Simulation summary

ScPd5Zn4 in P4/mmm, (110) surface, 4.5 Å film by PBEsol → density of states within about 0.2 eV of the Fermi level 0.486 states/eV per atom
metallic lithium, slab cut parallel to the (0001) plane, t ≈ 15 Å, outermost Li atoms replaced with Mn by LDA (VWN) → density of states within about 0.2 eV of the Fermi level 0.778 states/eV per atom, spin polarisation near the Fermi level -40.49 %, largest spin moment on one atom 4.005 μB